formula, symmetry, system, method, remark, result
tetragonal Al5Co4Pt, P4/mmm, -, HSE12s+SOC, -, volume 12 Å³/atom
monoclinic BiO4Rb2Sb, C2, -, LDA, -, energy of formation -1.5 eV/atom
AgNCO, Cmcm, -, LDA, -, volume 14 Å³/atom
KTlSn2Br6, R3, -, r2SCAN, -, volume 39 Å³/atom
tetragonal Cu4W, I4/m, -, PBEsol, -, phonon-limited resistivity at 300 K 36 μΩ cm
trigonal NTi6, P-31m, (0001) plane strained biaxially by +1.5%, PET-OMat-S (machine-learned potential), -, "energy relative to the unstrained cell 5.105 meV/atom; mean in-plane stress, positive in tension 3.447 GPa"
CsKSb2O4, C2, -, B3PW91, -, volume 24 Å³/atom
Ba2ZnCd, P4/mmm, -, PET-OMat-S (machine-learned potential), without LO-TO splitting, top optical phonon 89 cm-1